Computed values

amorphous InGaZnO4 surface with 6.9 OH groups per nm², band of the Al-O stretch of O bonded to Al and two Zn (one mode per cell) at the reacting site after the step O-AlCl2* + H2O → O-AlCl(OH)* + HCl (earlier: AlCl3 monomer binds at O-H and loses Cl as HCl), 1.2 nm² per periodic cell by r²SCAN+rVV10 (remark: one small patch, and a learned potential made the glass; noisy force constants; the product may have lower forms) → Cartesian force constant of the bonded pair projected onto the bond axis 18.4 eV/Å², contribution of the assigned motion to the band 65 %